DFT results

Crystal	System	Theory	Remark	Reverse activation barrier from the separately adsorbed products [eV]
*H2O → *OH + *H on (CH3)3CN*-precovered Mo(321), 3.0 (CH3)3CN* nm⁻²	supercell area of 1.67 nm²	r2SCAN+rVV10//rev-vdW-DF2	the same calculation in rev-vdW-DF2 missed its lab check on clean surfaces' barriers; the layer has a lower arrangement that the search missed; counts from the reactant's rearranged layer; the top may be too high, as its layer is in a higher form than the reactant's; the search may have missed a lower arrangement of the layer	2.28